First-principles data

RPBE//rev-vdW-DF2 predicts that the reaction Ti(CH3)2Cp2* → Ti(cyclo[CCHCHCHCH])(CH3)2(Cp)* + H* on Si-terminated C54-TiSi2(111) precovered with 13.2 H per nm² (cell cross-section 1.82 nm^2) (remark: the surface itself rearranges; the layer rearranges into a lower form than its reference; the layer has a lower arrangement that the search missed; counts from the reactant's rearranged layer; the top may be too high, as its layer is in a higher form than the reactant's; the search may have missed a lower arrangement of the layer; may include a further rebuilding of the surface; the reactant is unbound in this method, so this means little) has an activation barrier from the adsorbed reactant of 2.10 eV.
rev-vdW-DF2 predicts that the reaction Si3H8* → SiH3SiH2SiH2* + H* on Ru/Si-terminated CsCl-type RuSi(110) precovered with 14.4 Si per nm² (0.97 nm² cell) (remark: this method missed its lab check on clean surfaces' barriers) has an activation barrier from the adsorbed reactant of 0.71 eV and an energy of the transition state relative to the gas-phase reactant of 0.18 eV.
optB88-vdW//rev-vdW-DF2 gives the surface reaction Al(CH3)2Cl(ads) → Al(CH3)2(ads) + Cl(ads) on Al/Co-terminated CoAl(110) initially covered with CO at 6.6 per nm² (cell cross-section 0.91 nm^2) (remark: the same calculation in rev-vdW-DF2 missed its lab check on clean surfaces' barriers) an activation barrier from the adsorbed reactant of 0.67 eV.
optB88-vdW//rev-vdW-DF2 gives the reaction MoH2Cp2* → MoH2(Cp)* + (Cp)* on Si-terminated tetragonal MoSi2(112) precovered with 4.8 CH3 per nm² (cell cross-section 1.65 nm^2) (remark: the same calculation in rev-vdW-DF2 missed its lab check on clean surfaces' barriers; the surface itself rearranges; the layer rearranges into a higher form than its reference, and a lower one may exist; DFT didn't follow the whole path) an activation barrier from the adsorbed reactant of 2.66 eV and an energy of the transition state relative to the gas-phase reactant of 2.04 eV.
rev-vdW-DF2 predicts that the reaction SiH3N(CH3)2* → N(CH3)2* + SiH3* on Si-terminated IrSi(011) (axes b < a < c) precovered with 5.1 F per nm² (1.57 nm² cell) (remark: this method missed its lab check on clean surfaces' barriers; it may split as it lands; the surface itself rearranges; only an estimate, as no saddle converged) has an activation barrier from the adsorbed reactant of 0.87 eV.
optB88-vdW//rev-vdW-DF2 gives the reaction HI* → H* + I* on Rh(111) precovered with 1.9 (MeCp) per nm² (cell cross-section 1.57 nm^2) (remark: the same calculation in rev-vdW-DF2 missed its lab check on clean surfaces' barriers; a bond is so stretched that an adsorbate may be little more than its pieces; includes a transfer of charge that depends on the cell, and is probably overstated; the saddle is mainly another motion than the bond's breaking) an activation barrier from the adsorbed reactant of 0.18 eV.
optB88-vdW//rev-vdW-DF2 predicts that the surface reaction cyclo[CH2CH2CH2CH2CH2]* -> cyclo[CH2CH2CH2CH2CH]* + H* on the (110) face of D0₂₃ ZrAl3, Al-terminated (remark: the same calculation in rev-vdW-DF2 missed its lab check) has an activation barrier from the adsorbed reactant of 1.34 eV and an energy of the transition state relative to the gas-phase reactant of 0.86 eV.
optB88-vdW//rev-vdW-DF2 predicts that the reaction SiH2I2* → SiH2I* + I* on Co/Si-terminated CoSi(100) precovered with 20.5 Co per nm² (1.17 nm² cell) (remark: the same calculation in rev-vdW-DF2 missed its lab check on clean surfaces' barriers; an adsorbed state may be short-lived; it may split as it lands; further bonds break past the saddle) has an activation barrier from the adsorbed reactant of 0.10 eV.